| compound | space group | system | method | remark | mean electron mass [electron masses] |
|---|---|---|---|---|---|
| Al4TeSeS2 | P3m1 | - | PBE+D3(BJ) | - | 0.61 |
| K2NiF4-type Ca2SiO4 | I4/mmm | - | r²SCAN | - | 0.62 |
| Ag2TaSbO6 | R-3 | +1.8% shear, axes [1-100] and [0001] | GGA-PBE | - | 0.29 |
| HfZr3O8 | Cmmm | - | GLLB-SC | doubtful | 0.99 |
| MgSn5O6 | P4mm | - | PBE+D3 | - | 0.34 |
| LuNbO4 | P-4m2 | - | WC | doubtful | 0.59 |
| Y3InAlN5 | Cm | - | mBJ | - | 0.80 |
| BaNi2As2O8 | R-3 | at the lattice parameters of BaNi2P2O8 | PW91 | doubtful | 4.83 |